Calculations on GdAlO3 perovskite (Pnma, orthorhombic) with r2SCAN meta-GGA yield a shear modulus G of 123 GPa and a modulus of elasticity of 307 GPa. When it is measured, the shear modulus is 120 GPa (perovskite, isotropic aggregate value).